[r²SCAN] MgTi2Ir2 (P4/mbm) (remark: metallic, and in good metals electrons carry most of the heat): bulk-to-shear modulus ratio = 3.13, compressional wave velocity = 4.93 km/s, transverse speed of sound = 2.34 km/s, average sound velocity = 2.63 km/s, Debye temperature T_D = 308 K, κ_min = 0.83 W/(m·K)
[r²SCAN] Ba5Tm8Zn4O21 (I4/m): bulk-to-shear modulus ratio = 2.09, compressional wave velocity = 5.20 km/s, transverse speed of sound = 2.81 km/s, average sound velocity = 3.14 km/s, Debye temperature T_D = 390 K, κ_min = 1.1 W/(m·K)
[r²SCAN] Na2AuAs (Cmcm): bulk-to-shear modulus ratio = 1.90, compressional wave velocity = 3.12 km/s, transverse speed of sound = 1.74 km/s, average sound velocity = 1.93 km/s, Debye temperature T_D = 204 K, κ_min = 0.46 W/(m·K)
[r²SCAN+rVV10] RhSiTe3 (R-3): bulk-to-shear modulus ratio = 1.80, compressional wave velocity = 3.16 km/s, transverse speed of sound = 1.78 km/s, average sound velocity = 1.99 km/s, Debye temperature T_D = 198 K, κ_min = 0.42 W/(m·K)
[r²SCAN+rVV10] C6H5N2NaO6 (C2): bulk-to-shear modulus ratio = 2.32, compressional wave velocity = 4.51 km/s, transverse speed of sound = 2.36 km/s, average sound velocity = 2.64 km/s, Debye temperature T_D = 369 K, κ_min = 1.1 W/(m·K)
[r²SCAN] Ti2RuS4 (C2/m) (remark: metallic, and in good metals electrons carry most of the heat): bulk-to-shear modulus ratio = 1.76, compressional wave velocity = 6.63 km/s, transverse speed of sound = 3.77 km/s, average sound velocity = 4.19 km/s, Debye temperature T_D = 492 K, κ_min = 1.2 W/(m·K)
[r²SCAN+rVV10] Ca5Sb4 (Cmce): bulk-to-shear modulus ratio = 2.00, compressional wave velocity = 4.11 km/s, transverse speed of sound = 2.25 km/s, average sound velocity = 2.51 km/s, Debye temperature T_D = 240 K, κ_min = 0.49 W/(m·K)
[r²SCAN] La2ScPd3Sn4 (P-4m2) (remark: metallic, and in good metals electrons carry most of the heat): bulk-to-shear modulus ratio = 3.26, compressional wave velocity = 4.00 km/s, transverse speed of sound = 1.87 km/s, average sound velocity = 2.10 km/s, Debye temperature T_D = 218 K, κ_min = 0.52 W/(m·K)
[r²SCAN] HoAu4 (I4/m) (remark: metallic, and in good metals electrons carry most of the heat): bulk-to-shear modulus ratio = 4.10, compressional wave velocity = 3.20 km/s, transverse speed of sound = 1.37 km/s, average sound velocity = 1.55 km/s, Debye temperature T_D = 174 K, κ_min = 0.47 W/(m·K)
[r²SCAN] ScZn11 (I41/amd) (remark: metallic, and in good metals electrons carry most of the heat): bulk-to-shear modulus ratio = 2.27, compressional wave velocity = 4.66 km/s, transverse speed of sound = 2.46 km/s, average sound velocity = 2.75 km/s, Debye temperature T_D = 332 K, κ_min = 0.88 W/(m·K)
[r²SCAN] V4Rh3Pt2 (C2/m) (remark: metallic, and in good metals electrons carry most of the heat): bulk-to-shear modulus ratio = 2.09, compressional wave velocity = 5.55 km/s, transverse speed of sound = 3.00 km/s, average sound velocity = 3.35 km/s, Debye temperature T_D = 414 K, κ_min = 1.1 W/(m·K)
[r²SCAN] Rh4CuIn3 (P4/mmm) (remark: metallic, and in good metals electrons carry most of the heat): bulk-to-shear modulus ratio = 2.48, compressional wave velocity = 5.00 km/s, transverse speed of sound = 2.56 km/s, average sound velocity = 2.87 km/s, Debye temperature T_D = 342 K, κ_min = 0.90 W/(m·K)
[r²SCAN] barium indium niobate (Fm-3m): bulk-to-shear modulus ratio = 1.79, compressional wave velocity = 6.38 km/s, transverse speed of sound = 3.61 km/s, average sound velocity = 4.01 km/s, Debye temperature T_D = 492 K, κ_min = 1.3 W/(m·K)
[r²SCAN+rVV10] C10H12CuN8S2 (P21/c): bulk-to-shear modulus ratio = 2.37, compressional wave velocity = 3.81 km/s, transverse speed of sound = 1.98 km/s, average sound velocity = 2.21 km/s, Debye temperature T_D = 300 K, κ_min = 0.90 W/(m·K)
[r²SCAN] FeCo5Ga2 (I4/mmm) (remark: metallic, and in good metals electrons carry most of the heat): bulk-to-shear modulus ratio = 1.96, compressional wave velocity = 5.87 km/s, transverse speed of sound = 3.23 km/s, average sound velocity = 3.60 km/s, Debye temperature T_D = 474 K, κ_min = 1.3 W/(m·K)
[r²SCAN] Ti3Ni2Pd2As4 (Pm) (remark: metallic, and in good metals electrons carry most of the heat): bulk-to-shear modulus ratio = 2.45, compressional wave velocity = 5.47 km/s, transverse speed of sound = 2.81 km/s, average sound velocity = 3.15 km/s, Debye temperature T_D = 375 K, κ_min = 0.99 W/(m·K)
[r²SCAN] Sc3ZrRu (C2/m) (remark: metallic, and in good metals electrons carry most of the heat): bulk-to-shear modulus ratio = 1.92, compressional wave velocity = 5.13 km/s, transverse speed of sound = 2.84 km/s, average sound velocity = 3.17 km/s, Debye temperature T_D = 339 K, κ_min = 0.78 W/(m·K)
[r²SCAN] Ta2Co3Ni2 (C2/m) (remark: metallic, and in good metals electrons carry most of the heat): bulk-to-shear modulus ratio = 2.14, compressional wave velocity = 4.93 km/s, transverse speed of sound = 2.64 km/s, average sound velocity = 2.95 km/s, Debye temperature T_D = 379 K, κ_min = 1.1 W/(m·K)
[r²SCAN+rVV10] SnGeSe2 (Pmn21): bulk-to-shear modulus ratio = 1.49, compressional wave velocity = 3.15 km/s, transverse speed of sound = 1.88 km/s, average sound velocity = 2.08 km/s, Debye temperature T_D = 210 K, κ_min = 0.45 W/(m·K)
[r²SCAN] Sr2Fe2As2N (C2/m): bulk-to-shear modulus ratio = 1.63, compressional wave velocity = 4.61 km/s, transverse speed of sound = 2.68 km/s, average sound velocity = 2.97 km/s, Debye temperature T_D = 327 K, κ_min = 0.76 W/(m·K)
[r²SCAN] La2MgGeN (P4/mmm) (remark: metallic, and in good metals electrons carry most of the heat): bulk-to-shear modulus ratio = 1.61, compressional wave velocity = 5.00 km/s, transverse speed of sound = 2.92 km/s, average sound velocity = 3.23 km/s, Debye temperature T_D = 342 K, κ_min = 0.76 W/(m·K)
[r²SCAN+rVV10] alpha-tin(II) sulfide: bulk-to-shear modulus ratio = 1.43, compressional wave velocity = 3.55 km/s, transverse speed of sound = 2.13 km/s, average sound velocity = 2.36 km/s, Debye temperature T_D = 242 K, κ_min = 0.52 W/(m·K); vs experiment: longitudinal speed of sound = 3715 m/s (ultrasonic pulse echo), transverse speed of sound = 1701 m/s (ultrasonic pulse echo), Debye temperature = 270 K (orthorhombic, 80 K)
[r²SCAN+rVV10] Zr2AsTe2 (R-3m) (remark: metallic, and in good metals electrons carry most of the heat): bulk-to-shear modulus ratio = 1.52, compressional wave velocity = 3.53 km/s, transverse speed of sound = 2.09 km/s, average sound velocity = 2.31 km/s, Debye temperature T_D = 232 K, κ_min = 0.49 W/(m·K)
[r²SCAN] ZrCoGe (Pnma) (remark: metallic, and in good metals electrons carry most of the heat): bulk-to-shear modulus ratio = 1.79, compressional wave velocity = 5.73 km/s, transverse speed of sound = 3.24 km/s, average sound velocity = 3.61 km/s, Debye temperature T_D = 430 K, κ_min = 1.1 W/(m·K)